Calculated properties

[r²SCAN+rVV10] fluorite CaF₂(111) covered by L12 NbRh₃(100), lattice match 3 (remark: this method failed a lab check: work of separation): interfacial work of separation = 0.685 J/m^2